PBEsol predicts that Ta3NbS8 in Immm (remark: doubtful: the cell and its end members may not have kept one structure) has an energy of mixing from NbS2 and TaS2 in the P42/mnm structure of -2.554 meV/atom.